* SrCoPdO₆ in P-31m, no. 162, +1% strain applied along the [0001] axis: PET-OMat-S (machine-learned potential) volume 13.5 Å^3/atom
* K2AgCl in Cmcm: GAM volume 36.4 Å^3/atom
* CuGa₂PS₂ in I-4m2, no. 119, +1.5% strain applied along the [001] axis: AM05 volume 19.1 Å^3/atom
* NaGaBi in C2/m, no. 12: r2SCAN volume 29.0 Å^3/atom